{"compound": "Ba4ZrTi3O12", "space_group": "I4mm", "method": "G0W0 from r²SCAN, with spin-orbit coupling where it matters, averaged at 300 K, over all directions", "average electron effective mass (G0W0) [m₀]": 0.677}
{"compound": "chalcopyrite magnesium germanium phosphide", "system": "start: r²SCAN, carriers: electrons", "method": "G0W0 from r²SCAN, with spin-orbit coupling where it matters, averaged at 300 K", "average electron effective mass (G0W0) [m₀]": 0.38}
{"compound": "Ag3SbS4", "space_group": "Pmn21", "method": "G0W0 from r²SCAN, with spin-orbit coupling where it matters, averaged at 300 K, over all directions", "average electron effective mass (G0W0) [m₀]": 0.167}
{"compound": "Ga4SnSb2Se", "space_group": "I-4", "system": "start: r²SCAN, carriers: electrons", "method": "G0W0 from r²SCAN, with spin-orbit coupling where it matters, averaged at 300 K, over all directions", "average electron effective mass (G0W0) [m₀]": 0.0475}
{"compound": "Ba3TiO5", "space_group": "I4/mcm", "method": "G0W0 from r²SCAN, with spin-orbit coupling where it matters, averaged at 300 K, over all directions", "average electron effective mass (G0W0) [m₀]": 1.30}
{"compound": "tetragonal perovskite barium titanate", "method": "G0W0 from r²SCAN, with spin-orbit coupling where it matters, averaged at 300 K, over all directions", "average electron effective mass (G0W0) [m₀]": 0.72}
{"compound": "ZnAl2GeN4", "space_group": "I-42m", "method": "G0W0 from r²SCAN, with spin-orbit coupling where it matters, averaged at 300 K, over all directions", "average electron effective mass (G0W0) [m₀]": 0.282}
{"compound": "Ag2InBSe4", "space_group": "I-4", "method": "G0W0 from r²SCAN, with spin-orbit coupling where it matters, averaged at 300 K, over all directions", "average electron effective mass (G0W0) [m₀]": 0.137}
{"compound": "Cd3TeSe2", "space_group": "Fdd2", "method": "G0W0 from r²SCAN, with spin-orbit coupling where it matters, averaged at 300 K, over all directions", "average electron effective mass (G0W0) [m₀]": 0.113}
{"compound": "La2TiO5", "space_group": "Pnma", "method": "G0W0 from r²SCAN, with spin-orbit coupling where it matters, averaged at 300 K, over all directions", "average electron effective mass (G0W0) [m₀]": 3.501}
{"compound": "Na2TiGeO5", "space_group": "P4/nmm", "method": "G0W0 from r²SCAN, with spin-orbit coupling where it matters, averaged at 300 K, over all directions", "average electron effective mass (G0W0) [m₀]": 3.19}
{"compound": "Li2ZnSiTe4", "space_group": "I-42m", "method": "G0W0 from r²SCAN, with spin-orbit coupling where it matters, averaged at 300 K, over all directions", "average electron effective mass (G0W0) [m₀]": 0.298}